DFT results

Zr2MgO5 (space group Cmcm), at 5 GPa by DFT-PBEsol -> a 3.930 Å, b-axis length 10.27 Å, c lattice constant 10.29 Å, density 4.591 g/cm^3, average nearest-neighbor distance 2.008 Å, average distance from the Zr site to its 6 nearest neighbors 2.087 Å